Calculated properties

Au2BiLa (space group P6_3/mmc, hexagonal) was studied in r2SCAN+rVV10, where its net spin moment equals 0.00 μB per atom.

BaCu2Sn2 (space group C2/m, monoclinic) was studied in vdW-DF-cx, where its net spin moment equals 0.00 μB per atom.

Gd2MgO6Pt (space group P2_1/c, monoclinic) was studied in r2SCAN, where its shear modulus equals 76 GPa and its E-modulus equals 200 GPa.

Within PBE0, C2KNdO6 (space group Pmn2_1, orthorhombic) is found to have an atomic volume of 13.7 Å^3/atom.

Within r2SCAN+rVV10, Cl6Li2Te (space group P-31m, trigonal) is found to have a CB to CB+1 separation ΔE at the CBM k-point of 0.27 eV, a minimum splitting between the top two valence bands near the VBM of 1.09 eV, a hole effective mass in the lightest direction of 1.17 m₀, a hole effective mass in the heaviest direction of 2.35 m₀, a depth of the highest opposite-spin valence state below the valence band maximum of 0.00 eV and a splitting between the top two valence bands at the VBM of 1.21 eV.

In4PS3 (space group I4/mmm) was studied in r2SCAN+rVV10, where its E_form equals -0.51 eV/atom.

Within r2SCAN, Ge2Pd (space group Pnnm, orthorhombic) is found to have an E_form of -0.18 eV/atom.

Within PBEsol, NiPt2Sc4 (space group I4/mmm, tetragonal) (remark: the magnetic order is undecided) is found to have a largest local moment of 0.33 Bohr magnetons, a magnetization of 0.12 T, an unsigned degree of spin polarisation at EF of 4 % and an energy change from FM to the most stable non-FM ordering of 0.0 meV per magnetic atom.